Calculations on K₂CuAs (space group Cmcm) with r2SCAN+rVV10 yield a ΔEf of -0.45 eV/atom.